Calculated properties

Within r²SCAN, AuSnSbTe3(010) [P2_1/m, No. 11] (8.6 Å film) is found to have a computed smallest direct gap of 0.833 eV. Within HSE06, Ba3NF3 [P2_1/m, No. 11] is found to have a computed smallest direct gap of 2.702 eV. Within HSE06, LaAgO(100) [P4/nmm, No. 129] (6.0 Å film) is found to have a computed smallest direct gap of 0.271 eV. Within HSE06, the (100) surface of NaMg2AlS4 [I-42m] (6.0 Å film) is found to have a computed smallest direct gap of 2.937 eV. Mg2Cd3STe4(11-20) [R3m, No. 160] (8.9 Å film) was studied in HISS, where its computed smallest direct gap equals 2.898 eV. Within HSE06, a (001) slab of RbNaCdO2 (about 7 Å thick (on the ordered crystal's own axes), with K for the outermost Rb) is found to have a computed smallest direct gap of 2.661 eV. Within r²SCAN, AgBi2S3F [P21/m] is found to have a computed smallest direct gap of 1.602 eV. Ga3N2P(100) [Imm2, No. 44] (8.5 Å film) was studied in r²SCAN, where its computed smallest direct gap equals 2.021 eV.